{"compound": "interstitial C at the Σ3 (112)[1-10] symmetric tilt grain boundary in fluorite CoSi2", "system": "0.96 solute atoms per nm²", "method": "DFT-PBEsol", "remark": "not checked against measurements", "ΔE_seg, most stable site, referenced to the like site in bulk CoSi2 (negative for binding) [eV]": -0.59}
{"compound": "bare C54-TiSi2(001)", "system": "Cl atom (bonded to Ti of the surface; one of 3 alike) of reacted WCl6 (split into Cl3W (on Si and Ti) and 3 × Cl (on Ti)), coverage 0.64 per nm²", "method": "r²SCAN+rVV10", "remark": "the thin slab distorts; the surface is metastable, as it has a lower form; other products may be lower", "Cl(adsorbate)-Ti(surface) bond distance [angstrom]": 2.25, "vertical distance above the highest heavy atom of the adsorbate-free surface [angstrom]": 2.4}
{"compound": "amorphous Ga-Zn oxide (Ga:Zn = 2:1)", "system": "O atom (bonded to 2 Ga and 1 Zn; 3.44 Å from the defect) at interstitial H (charge -1; as H on metal; nearest metals Zn at 1.6 Å, Ga at 1.8 Å, Ga at 2.9 Å, Zn at 3.1 Å and Zn at 3.2 Å)", "method": "DFT (r2SCAN)", "remark": "not checked against measurements; a learned potential made the glass; usually not the lowest form at this charge; without the cell's charged background, about 0.2 eV higher per unit of positive charge; with the core hole its sign may differ", "ΔE_B(O 1s, initial state) with respect to the pristine-film O average [eV]": 0.19, "initial-state O 1s core-level binding energy shift relative to the same atom in the defect-free structure [eV]": 0.18}
{"compound": "4H-SiC", "system": "nearest-neighbor Mg_Si–Si_C pair, on the quasi-cubic site of C and the quasi-cubic site of Si, net spin 1 μB at charge +3 and 2 μB at charge +2", "method": "DD-r²SCAN", "remark": "it has rearranged away from the named sites; one charge is never the lowest (negative U); such values missed their lab check", "vertical transition energy for radiative electron capture, initial charge state +3 [eV]": 1.44, "vertical optical transition energy for electron ionization at q = +2 [eV]": 2.67, "E_em^vert (h⁺ capture, initial q = +2) [eV]": 0.83, "vertical photoionisation energy for hole release from charge state +3 [eV]": 2.06}
{"compound": "initially bare TiN(111), ending in Ti, then modified (N replaced by 3 Cl: 3.2 per nm²)", "system": "recoil ejection of Cl from the surface, 5.047 eV Cl recoil perpendicular to and away from the surface, outermost site, 3 Cl–Ti surface bonds, cell area 0.93 nm², 0 K, one run", "method": "r²SCAN molecular dynamics", "perpendicular kinetic energy E_⊥ of Cl at 107.48 fs [eV]": 0.84}
{"compound": "non-crystalline In–Ga–Zn oxide with [In]:[Ga]:[Zn] = 5:1:3", "system": "O atom (bonded to 2 In and 2 Zn; 3.05 Å from the defect) at an O vacancy holding two H (charge +2; as one H on metal and a hydroxyl; the missing O was bonded to 2 In and 2 Zn; nearest metals In at 1.9 Å, Zn at 2.1 Å, Zn at 2.2 Å, In at 2.6 Å and Zn at 3.7 Å)", "method": "HSE06 on r²SCAN geometries", "remark": "such values missed their lab check; a learned potential made the glass", "¹⁷O C_Q [MHz]": 2.76}
{"compound": "hexagonal La2O3", "space_group": "P-3m1, trigonal", "system": "nearest-neighbor Ge_La–O_i pair, charge +2, spin 1/2, about C1 symmetry, nucleus: O with 1 Ge at 1.77 Å and 3 La at 2.64 to 2.65 Å, 2.71 Å from the atom with the most spin", "method": "r²SCAN on HSE06 geometries", "¹⁷O NQCC [MHz]": -5.87, "spin density integrated over the atom's Voronoi cell [electrons]": 0.026}
{"compound": "hafnium silicide (HfSi2)", "space_group": "Cmcm, orthorhombic", "system": "C49 (axes c < a < b), (010)-plane shear along [001], relaxed shear with all other stresses zero", "method": "DFT (r2SCAN)", "strain perpendicular to the slip plane at a shear strain of 19.2% [%]": 3.2, "strain perpendicular to the slip plane at a shear strain of 21% [%]": 4.0}
{"compound": "α-Al2O3", "space_group": "R-3c, rhombohedral", "system": "nearest-neighbor C_O–Cl_O pair, charge 0, spin 1/2, about C1 symmetry, nucleus: C with 4 Al at 1.90 to 1.97 Å, part of the defect and with the most spin", "method": "PBEsol on HSE06 geometries", "carbon-13 contact hyperfine coupling [MHz]": 38.0, "dipolar part of the ¹³C hyperfine interaction, (A∥ − A_iso)/2 [MHz]": 61.8, "spin density integrated over the atom's Voronoi cell [electrons]": 0.695}
{"compound": "Ge_2O≡Ge dangling bond near the Ge(001)/Al2O3 interface", "system": "0.9 Å into the Ge from interface 1, the upper (001) face of Ge against Al2O3, total charge -1, reaction: Ge-H + H in a bond of the channel → bare Ge + H2", "method": "HISS + transition-state theory with a kT/h prefactor", "remark": "one path at one site in one model; not checked against measurements", "log10 k_−1 (k_−1 in s⁻¹, reverse step, ZPE-corrected) at 125 °C": -8.0, "log10 k_−1 (k_−1 in s⁻¹, reverse step, ZPE-corrected) at 400 °C": 0.8}
{"compound": "non-crystalline In–Ga–Zn oxide with [In]:[Ga]:[Zn] = 5:1:6", "system": "O atom (bonded to 3 In and 1 Zn; 2.90 Å from the defect) at interstitial H (charge -1; as a hydroxyl; nearest metals Zn at 2.3 Å, Zn at 2.6 Å, In at 2.7 Å, In at 2.9 Å and In at 2.9 Å)", "method": "HSE06 on r²SCAN geometries", "remark": "such values missed their lab check; a learned potential made the glass; it may ionize in a larger cell; metals trap two of the electrons, and in HSE06 such forms are almost never as stable as charge +1; includes a lasting rearrangement of the glass", "¹⁷O C_Q [MHz]": 3.61}
{"compound": "wurtzite ZnO", "space_group": "P63mc", "system": "Ag on Zn's site next to interstitial H, in its lowest form at each charge", "method": "hybrid DFT (HSE06)", "remark": "not checked against measurements", "ΔV_rel (q = +1, E_F = E_V) [Å3]": 13.3, "charge-state +1 relaxation volume, Fermi level pinned to the conduction band edge [Å3]": 15.8, "linear strain dependence of the formation energy under in-plane biaxial tension on (001), defect charge +1, Fermi level pinned at the valence band edge [meV/%]": -228, "minimum ∂E_form/∂ε over orientations, uniaxial tension along [100] with lateral relaxation, charge state +1, Fermi level at E_v [meV/%]": -81, "max ∂E_form/∂ε for [100] uniaxial stress, tension positive, maximum taken over orientations, charge state q = +1, ε_F = VBM [meV/%]": -56}
{"compound": "transport of a substitutional Nb atom with an accompanying vacancy on the Ni sublattice along the Σ3 (111)[1-10] symmetric tilt grain boundary of CsCl-prototype NiAl", "method": "DFT-PBEsol", "remark": "not checked against measurements; the defect's lowest form includes an antisite, and might come apart", "defect formation energy at the boundary minus that of the same defect in bulk NiAl [eV]": -1.28}
{"compound": "amorphous phase of Na2Si2O5", "system": "reaction Na-O + NH3 → Na-NH2 + H-O of one molecule with one Na-O bond, one scissile bond of 2.27 Å picked for a low-energy TS, attacked Na centre bearing 4 O, departing O bearing 1 Si and 3 Na at 88°, 120° and 139° to the scissile bond", "method": "transition-state theory on r²SCAN+rVV10", "remark": "not checked against measurements; a learned potential made the glass; other bonds change too; the search is unsure in glasses with a metal; rough, as the saddle's unstable mode wasn't resolved; a higher saddle may lie on the way; no tunnelling or back reaction", "log10 of the rate constant in s⁻¹ from the pre-reaction complex at 400 °C": 4.3, "log10 of the rate constant in s⁻¹ from the pre-reaction complex at 900 °C": 8.1}
{"compound": "a free-standing (111) film of 5 cation layers cut from cubic (fluorite, Fm-3m) CeO2", "system": "with 3 × (O replaced by NH) on each face per 51 Å² cell", "method": "r²SCAN+rVV10", "remark": "not checked against measurements", "interlayer spacing between cation layers 1 and 2 (numbered from the surface, averaged over both faces) [angstrom]": 3.124, "interlayer spacing between cation layers 2 and 3 (numbered from the surface, averaged over both faces) [angstrom]": 3.134}
{"compound": "*Hf(NH3)Br4 → *Hf(NH2)Br4 + *H on the Hf/N-terminated HfN(100) facet", "method": "optB88-vdW//rev-vdW-DF2", "remark": "this method puts whole depositions too far uphill", "reaction energy for separately adsorbed reactants and products [eV]": -0.64}
{"compound": "Ce-alloyed polar Pca2₁ Hf0.5Zr0.5O2 with Ce on 12.5% of cation sites", "system": "(001) layer under equibiaxial strain of 0%, one Hf14Zr14Ce4O64 special quasi-random cell, domain-wall-free switching with interchange of spacer and polar sublayers", "method": "DFT (LDA)", "remark": "not checked against measurements", "polarization switching barrier [meV per formula unit]": 32.7, "total energy change on polarization reversal with the dopant configuration frozen [meV per formula unit]": 5.3, "½ΔP on switching, c-axis component [μC/cm²]": 49.5}
{"compound": "interstitial Rh atom in a-SiOₓ (x = 1.5)", "system": "mean over the most stable site of each cell", "method": "r²SCAN+rVV10 on r²SCAN geometries", "remark": "not checked against measurements; the glass is a bond-switching model", "(1+/0) level relative to the valence band maximum [eV]": 1.19, "(0/1−) level relative to the valence band maximum [eV]": 1.64}
{"compound": "β-ZrF4 (-111) surface", "system": "ligand transfer F* + SnCl4 → Cl* + SnFCl3, which hands Cl to a top Zr atom (originally bonded to 6 F), lateral cell area of 1.80 nm²", "method": "RPBE//r²SCAN+rVV10", "remark": "r2SCAN+rVV10 missed its lab check on barriers; a lower path may exist; the saddle may be that of another motion", "ΔE‡ relative to the adsorbed state [eV]": 0.82, "TS energy relative to separated reactants [eV]": 1.15, "reverse barrier from the adsorbed products [eV]": -0.32, "overall activation barrier including product desorption (maximum energy increase from any state to a subsequent one) [eV]": 1.47}
{"compound": "substitutional F at the O site in a-InGaZnO with In:Ga:Zn = 2:1:1", "system": "total charge +1, fluoride configuration, F forming a 1.98 Å bond to Zn and a 2.18 Å bond to In", "method": "DFT (r2SCAN)", "remark": "a learned potential made the glass", "highest local vibrational mode frequency of the defect (harmonic, frozen host) [cm^-1]": 416, "net Bader charge of that fluorine atom [e]": -0.80}
{"compound": "NH3-promoted Si–N hydrolysis of the silicon nitride model cluster Si(NH2)(OH)2-NH2 in water", "system": "3 added explicit waters, c(etchant) = 1 mol/L, along the associative path", "method": "DLPNO-CCSD(T)/CBS//B3LYP-D4 plus ωB97M-V/SMD solvation", "remark": "this method missed its lab check", "Gibbs free energy of the reactant complex relative to the separated reactants at 25 °C [kJ mol⁻¹]": 26.1, "ΔG at 25 °C from the separated reactants to the first transition state (Si–O bond formation with hydrogen transfer) [kJ mol⁻¹]": 58.3, "free energy of intermediate 1 (adduct) at 25 °C with respect to the separated reactants [kJ mol⁻¹]": 26.1, "ΔG of the second intermediate vs. separated reactants (adduct, 25 °C) [kJ mol⁻¹]": 1.9, "Gibbs free energy change from the isolated reactants to transition state 3 (silicon–nitrogen bond scission) at 25 °C [kJ mol⁻¹]": 12.3, "Gibbs energy ΔG of the post-reactive complex relative to the reactants at infinite separation (25 °C) [kJ mol⁻¹]": -33.4}
{"compound": "amorphous ternary oxide containing indium and gallium in a mole ratio of 2 to 1", "system": "In atom (bonded to 5 O; 2.72 Å from the defect) at an O vacancy (charge 0; the missing O was bonded to 4 In; nearest metals In at 1.8 Å, In at 2.1 Å, In at 2.3 Å, In at 2.7 Å and Ga at 3.7 Å)", "method": "LAK on r²SCAN geometries", "remark": "such values missed their lab check, which had only other elements; a learned potential made the glass", "C_Q (e²qQ/h) of ¹¹⁵In [MHz]": -382}
{"compound": "(100) surface of LiF", "system": "ligand transfer F* + AlCl2(CH3) → Cl* + AlFCl(CH3), which hands Cl to a top Li atom (originally bonded to 5 F), lateral cell area of 1.18 nm²", "method": "ωB97M-V//r²SCAN+rVV10", "remark": "r2SCAN+rVV10 missed its lab check on barriers; a higher saddle may lie on the way; a lower path may exist", "ΔE‡ relative to the adsorbed state [eV]": 0.94, "TS energy relative to separated reactants [eV]": -0.67, "reverse barrier from the adsorbed products [eV]": 0.92, "overall activation barrier including product desorption (maximum energy increase from any state to a subsequent one) [eV]": 1.62}
{"compound": "gas-phase dissociative electron attachment e⁻ + ScCl2(OSiMe3) → ScCl(OSiMe3)⁻ + Cl", "method": "CCSD(T)//ωB97X-D3(BJ)", "remark": "not checked against measurements; spin-contaminated", "0 K thermochemical limit for the reaction [eV]": 4.04}